Computed values

At the r2SCAN+rVV10 in VASP level, clean GaAs(110) with adsorbed XeF2 (coverage 0.74 per nm², reacted: split into Xe (unbound), F (on Ga) and F (on As), 2 Xe-F bonds opened) (remark: this method missed its lab check) shows an energy of reactive adsorption from the gas phase, negative for exothermic adsorption of -5.05 eV. According to HSE06-D3//r2SCAN+rVV10, Ta(NMe2)5 adsorbed on hydroxylated wurtzite ZnO(10-10), with 3.0 terminal OH, 3.0 bridging OH and 3.0 H2O per nm² (coverage 0.75 per nm², reacted: TaC10H31N5 (with H from the surface, on O)) (remark: not checked against measurements; other products may be lower) has an energy of reactive adsorption from the gas phase, negative for exothermic adsorption of -1.94 eV.